Computed values

Calculations on ordered Sr₀.₅Ca₀.₅ZnCl₄ (I-4) with DD-r2SCANH yield an E_onset (α = 10 μm⁻¹) of 7.988 eV, a reflectance R at λ = 589 nm of 6.697 %, a refractive index at 589 nm of 1.698, an extinction coefficient at 589 nm of 0.000, a refractive index at 193 nm of 1.908 and an extinction coefficient at 193 nm of 0.000.
With GGA-PBEsol, we obtain for ZrMnO4 (P21/c) (at 3 GPa) a harmonic mean of the directional hole effective masses of 2.345 m0 and a maximum local spin moment of 2.602 μ_B.
With HSE06 hybrid DFT, we obtain for CuCoP2O7 (C2) (at 8 GPa) a maximum local spin moment of 2.725 μ_B.
Calculations on Si (C2/m) (+3.6% biaxial strain in the (010) plane) with HSE06 hybrid DFT yield a computed E_g^dir of 1.604 eV, a harmonic mean of the directional hole effective masses of 0.269 m0, a strain energy of 33.30 meV atom⁻¹ and an average in-plane stress (tensile positive) of 6.751 GPa. Experimentally, unstrained Si (Fd-3m) has a smallest direct gap of 3.48 eV and a hole mass of 0.49 m_e (300 K).